{"compound": "a-Si3N4 slab terminated by NH2 (4.3 nm⁻²) and NH (4.3 nm⁻²)", "system": "HfCl4 adsorbed on a full inhibitor layer of 2,2,6,6-tetramethyl-3,5-heptanedione (enol) (bound by Hthd + NH2* → C11H19O2* + NH3; 1.7 per nm²), surface cell area 1.16 nm²", "method": "optB88-vdW//r2SCAN+rVV10", "remark": "not checked against measurements; one patch of a glass that a learned potential made; the slab has a lower form", "molecular adsorption energy (negative if bound) [eV]": -0.56}
{"compound": "amorphous SiO2 with 4.1×10¹⁴ OH/cm²", "system": "imidazole adsorbed, surface cell area 1.45 nm²", "method": "optB88-vdW//r2SCAN+rVV10", "remark": "not checked against measurements; one patch of a glass that a learned potential made; the slab has a lower form", "molecular adsorption energy (negative if bound) [eV]": -1.43}